Simulation summary

Q: What does DFT-PBE give for IrPt3 [#123]?
A: The V/N is 15.3 Å³ per atom.

Task: estimate the r²SCAN+rVV10 result for a sheet of SnPtS2Se2 [C2/m] (2 layers).
Answer: ionization potential 5.66 eV

Task: estimate the DFT-PBEsol result for the CoP (100) surface [#62] (10.0 Å film).
Answer: electronic density of states near the Fermi level (within about 0.2 eV) 0.582 states/eV per atom

Q: What does DFT (LDA) give for a free-standing 2D crystal of W3S5Te [#8] (1 layer) (remark: doubtful)?
A: The EA is 3.32 eV.

Task: estimate the DFT-PBE result for the (110) surface of B2 CoFe [Pm-3m] (15.8 Å film).
Answer: workfunction 4.57 eV

Task: estimate the vdW-DF-C09 result for the HfN (10-10) surface [#194] (8.1 Å film).
Answer: workfunction 3.24 eV
In experiments on HfN (Fm-3m), the work function is 3.7 eV.

Task: estimate the SevenNet-0 (machine-learned potential) result for a neutral O vacancy defect in SnSiO4 [#141] (36-atom cell, from the pure elements).
Answer: E_form 5.25 eV

Q: What does DFT (LDA) give for a sheet of Bi2PV3C6?
A: The E_form is 0.83 eV atom⁻¹.

Q: What does DFT-PBEsol give for the In2S3 (0001) surface [#167] (5.9 Å film)?
A: The specific surface energy is 0.34 J/m².

Q: What does DFT-PBE give for Ge2Sb2SeSTe3 [#8] (remark: doubtful: the gap is so narrow that the bands may be crossed or inverted)?
A: The theoretical E_gap is 0.03 eV.

Q: What does HSE06@PBE give for the Ga3AlN4 (010) surface [#8] (6.3 Å film)?
A: The theoretical E_gap is 3.31 eV.
Experiment gives Al0.25Ga0.75N (alloy, amorphous) an optical gap of 4.1 eV (film, from transmission cutoff near 300 nm, UV-visible transmission).

Task: estimate the PBE+D3(BJ) result for a free-standing 2D crystal of SnSTe [#6] (1 layer).
Answer: electronic density of states near the Fermi level (within about 0.2 eV) 0.305 states/eV per atom

Q: What does SevenNet-0 (machine-learned potential) give for L12 Pd3Pt [#221]?
A: The E_form is -0.02 eV atom⁻¹.

Task: estimate the DFT-PBEsol result for a neutral Hf vacancy defect (site 3 of 3) in Hf5ZrN6 [#10] (24-atom cell).
Answer: electronic density of states near the Fermi level (within about 0.4 eV) 0.248 states/eV per atom

Task: estimate the rVV10 result for a neutral S antisite on the Ge site in GeS2 [#72] (under -2.4% of biaxial strain in the (001) plane, 36-atom cell).
Answer: average nearest-neighbor outward relaxation at the defect site 0.069 angstrom and largest atomic shift in the host crystal 0.134 angstrom

Q: What does DFT-PBEsol give for rock-salt CaSe [Fm-3m]?
A: The G_H is 35.08 GPa, the Hill-averaged Young's modulus is 86.25 GPa, the c11 is 120.4 GPa, the c12 is 19.41 GPa, the c44 is 27.40 GPa and the Poisson's ratio ν_H in the Hill approximation is 0.229.